- GaN (P63mc) with Sc on 1.39% of the Ga sites (6.1×10²⁰ cm⁻³), periodic array of neutral dopants, at the undoped r2SCAN lattice, no spin-orbit coupling: LAK on r²SCAN geometries (remark: not checked against measurements) VBM shift upon doping, with host-core alignment -0.026 eV, valence-band-edge spectral weight after doping 99 %, Sc contribution to the valence band maximum 0.4 %, shift of the conduction band minimum on doping, referenced to the host atomic cores 0.031 eV, unfolded spectral weight of the conduction band minimum 99 %, Sc contribution to the conduction band minimum 0.2 %
- clean TiN(100) surface, C atom (bonded to H, 2 C and Ru; one of 5 alike) of intact adsorbed RuCpEt(CO)2, at a coverage of 0.86/nm²: RPBE ΔSCF on r²SCAN+rVV10 geometries (remark: its lab check passed, but had no case like this; the hole is probably overscreened in this small cell; a charge-transfer final state, so the main line may lie higher) E$_B$(C 1s) (E$_F$ = 0, calibrated to one experimental line) 285.51 eV